Calculated properties

crystal  system  functional  remark  result
Ta(NtBu)(NEt2)3 adsorbed on bare Si(100), with buckled dimers (p(2×2))  molecularly adsorbed at 0.42 per nm²  r2SCAN+rVV10  this method missed its lab check; at best metastable, as a reacted form is lower in r2SCAN+rVV10  energy of adsorption, negative when adsorption is favorable -3.43 eV
gaseous SiF2ClI  name: chlorodifluoroiodosilane  ωB97M-V//ωB97X-D3(BJ)  -  r.m.s. radius of the attached electron's orbital in the geometry-optimised anion 2.3 Å
gaseous GaCl(OiPr)  name: chloro(isopropoxo)gallium  CCSD(T)//ωB97X-D3(BJ)  not checked against measurements  vertical IP 8.46 eV; EA_vert 1.99 eV; EA_ad 2.76 eV; vertical detachment energy of the anion 3.42 eV
InMe3 adsorbed on fluorinated monoclinic HfO2(001), with 7.6 bridging F per nm²  molecularly adsorbed at 0.95 per nm²  r2SCAN+rVV10  one of several forms of this termination; the surface is metastable, as it has a lower form  net Bader charge of the adsorbate 0.13 e; VL shift upon adsorption -0.45 eV
boundary diffusion of Cu in hcp Ru along the (11-21)[1-100] symmetric tilt boundary  -  DFT-PBEsol  the same calculation in r2SCAN missed its lab check  Em of the substitutional Cu–Ru vacancy pair along [1-100] 1.44 eV; Em of the substitutional Cu–Ru vacancy pair along [11-2-6] 1.44 eV
bare amorphous InGaZnO4  surface Zn atom (bonded to 3 O, and to F of the adsorbate; 1.5 Å below the adsorbate-free surface's top heavy atom) beside intact adsorbed MoF6, coverage 0.86 per nm²  PBEsol ΔSCF on r2SCAN+rVV10 geometries  its lab check passed, but had no case like this; one small patch, and a learned potential made the glass; partly dissociated, with a bond stretched by over 18%; its calibration, in a metal, may not carry over; a bond of the surface opens  Zn 2p3/2 XPS binding energy referred to the vacuum level of the surface before adsorption and calibrated to a single measured peak 1027.38 eV
amorphous Si3N4, surface groups: 4.3 NH2/nm² + 4.3 NH/nm²  bis(ethylbenzene)molybdenum adsorbed on a full inhibitor layer of acetic acid (bound by AcOH + NH2* → C2H3O2* + NH3; 4.3 per nm²), less one molecule per cell,, cell footprint 1.16 nm²  transition-state theory on rev-vdW-DF2//r2SCAN+rVV10  not checked against measurements; one patch of a glass that a learned potential made; the slab has a lower form; with estimated vibrations  Arrhenius parameter Ea of molecular desorption at 250 °C 0.79 eV; decadic logarithm of the molecular desorption rate constant in s⁻¹ at 150 °C 9.1; decadic logarithm of the molecular desorption rate constant in s⁻¹ at 250 °C 10.9; decadic logarithm of the molecular desorption rate constant in s⁻¹ at 350 °C 12.1
gas-phase dissociation Te(NH2)(NEtMe) → Te(NEtMe) + NH2  -  CCSD(T)//ωB97X-D3(BJ)  not checked against measurements  bond dissociation energy (BDE) at 0 K 2.23 eV